## Ca1 Ga4 O7 (C2/c), substitutional ruthenium on the gallium site (Ru_{Ga}) (site 2 of 2), sublattice concentration 1/16
LC-ωPBE results
remark: doubtful: differences from other cells or methods may come from unequal k-meshes, smearings or other settings
maximum local spin moment: 0.631 Bohr magnetons

## F4 Ir1 O2 Rb2 (C2/m), (110) facet, d_slab = 20.7 Å
r2SCAN meta-GGA results
maximum local spin moment: 0.360 Bohr magnetons

## Cu1 K2 Se4 V1 (Fddd), (100) facet, d_slab = 5.5 Å
r2SCAN+rVV10 results
maximum local spin moment: 1.955 Bohr magnetons

## Cs4 O4 Ru1 (C2/m), (010) facet, d_slab = 13.2 Å
r2SCAN meta-GGA results
maximum local spin moment: 1.124 Bohr magnetons

## clinopyroxene LiFeSi2O6 (C2/c)
DFT (PBEsol) results
remark: not the ground state
maximum local spin moment: 3.885 Bohr magnetons

## MnCr2O8 (P-3)
r2SCAN meta-GGA results
maximum local spin moment: 2.515 Bohr magnetons

## CoCrS2Br2 (P21/m)
vdW-DF results
maximum local spin moment: 2.842 Bohr magnetons

## Al1 F6 Mn1 Tl1 (P312)
r2SCAN meta-GGA results
maximum local spin moment: 4.434 Bohr magnetons

## Al1 Fe2 La1 O6 (Imm2)
HSE06 hybrid DFT results
maximum local spin moment: 4.120 Bohr magnetons

## monoclinic iron(III) niobate (P2/c), neutral native niobium interstitial (Nb_{i}), 24 atoms per supercell
DFT (PBEsol) results
maximum local spin moment: 3.496 Bohr magnetons

## Fe4Al3Ge (P4/mmm)
HSE06 hybrid DFT results
maximum local spin moment: 1.175 Bohr magnetons

## zircon-type EuCrO4, (100) facet, d_slab = 3.6 Å
HSE06 hybrid DFT results
maximum local spin moment: 6.437 Bohr magnetons

## Hf1 Se4 Te2 V1 Zr1 (P1)
HISS results
maximum local spin moment: 1.913 Bohr magnetons

## Ba5 Cr5 O14 (P-3m1), substitutional tantalum on the chromium site (Ta_{Cr}) (site 3 of 3), sublattice concentration 1/5
HSE12 results
remark: not the ground state
maximum local spin moment: 2.858 Bohr magnetons

## cubic rubidium hexafluorotitanate, neutral native titanium interstitial (Ti_{i}), 36 atoms per supercell
r2SCAN+D3(BJ)-ATM results
remark: doubtful: the run may have ended in a false, metastable or unconverged electronic or spin state
maximum local spin moment: 1.418 Bohr magnetons

## Br6 Cs1 Mn1 Y1 (P312), (11-20) facet, d_slab = 7.0 Å
HSE06 hybrid DFT results
maximum local spin moment: 4.552 Bohr magnetons